## MgSnO2 in Pmm2
GGA-PBE results
energy per atom referenced to the Imma atomic arrangement: 7.924 meV atom⁻¹